{"compound": "hexagonal gold boride (Au2B)", "space_group": "No. 194", "system": "in the unit cell of Pt2B", "method": "hybrid DFT (HSE06)", "DOS near EF (about ±0.2 eV) [states/eV per atom]": 0.253}
{"compound": "orthorhombic La-Au-Cd compound LaAu2Cd2", "space_group": "No. 69", "method": "DFT (r2SCAN)", "DOS near EF (about ±0.4 eV) [states/eV per atom]": 0.497, "max. Γ phonon freq. (computed cell) [cm-1]": 162.7}
{"compound": "Ir5Pt3", "space_group": "P4/mmm", "system": "at 2.5 GPa", "method": "DFT-PBEsol", "V/N [Å³ per atom]": 14.3}
{"compound": "orthorhombic Ni-Ag-Cu compound NiAgCu3", "space_group": "No. 44", "system": "+3% biaxial strain in (001), no Poisson relaxation", "method": "hybrid DFT (HSE06)", "DOS near EF (about ±0.2 eV) [states/eV per atom]": 0.282, "E_strain [meV atom⁻¹]": 18.26, "average in-plane stress (tensile positive) [GPa]": 6.996}
{"compound": "Pb6S3SeTe2", "space_group": "C2/m", "system": "+3.6% shear strain between [010] and [100]", "method": "PET-OMat-S (machine-learned potential)", "E_strain [meV atom⁻¹]": 4.901, "shearing stress (τ) [GPa]": 1.466}
{"compound": "SnSi3CGe3", "space_group": "R3m", "method": "HSE12s+SOC", "calculated Eg [eV]": 0.00}
{"compound": "Ag2GaBO4", "space_group": "I-4", "method": "HISS", "calculated Eg [eV]": 3.01}
{"compound": "monoclinic ordered ZnGa0.5Al0.5", "space_group": "No. 12", "system": "under 16 GPa pressure", "method": "DFT (LDA)", "remark": "without LO-TO splitting", "maximum zone-center phonon frequency (no LO-TO splitting) [cm-1]": 336}
{"compound": "hexagonal zirconium titanium gallium phosphide (Zr3Ti3Ga2P)", "space_group": "No. 189", "method": "DFT (r2SCAN)", "E_f [eV/atom]": -0.83}
{"compound": "Rh4Bi4Se3S", "space_group": "R3", "method": "PET-OMat-S+D3(BJ) (machine-learned potential)", "E_f [eV/atom]": -0.43}
{"compound": "cubic Ir-Pt-Sn compound Ir3PtSn8", "space_group": "No. 221", "method": "DFT (r2SCAN)", "V/N [Å³ per atom]": 21.7}
{"compound": "orthorhombic ordered In0.6Ga0.4P0.2As0.8", "space_group": "No. 44", "method": "optPBE-vdW", "V/N [Å³ per atom]": 26.9}
{"compound": "Y6C3Se2S", "space_group": "C2/m", "system": "+1.5% biaxial strain in the (001) plane", "method": "r²SCAN+D3(BJ)-ATM", "E_strain [meV atom⁻¹]": 6.299, "average in-plane stress (tensile positive) [GPa]": 3.367}
{"compound": "monoclinic CsHF", "space_group": "No. 12", "system": "+1.5% [100] uniaxial strain, lateral dimensions fixed", "method": "hybrid DFT (HSE06)", "calculated direct gap Eg,dir [eV]": 7.358}
{"compound": "orthorhombic potassium lithium tin telluride (K2Li2SnTe4)", "space_group": "No. 42", "method": "DFT (r2SCAN)", "a [Å]": 12.37, "b-axis length [Å]": 12.51, "unit cell dimension c [Å]": 7.506, "mass density [g/cm3]": 4.125, "average nearest-neighbor distance ⟨dNN⟩ [Å]": 2.962, "shortest center-to-vertex distance in the Sn coordination polyhedron [Å]": 2.765}
{"compound": "chalcopyrite MgSiP2", "space_group": "I-42d", "method": "HSEsol", "calculated Eg [eV]": 1.85, "measured": "band gap 2.03 eV (chalcopyrite, 298 K, pseudodirect, E perpendicular to c, photoconductivity)"}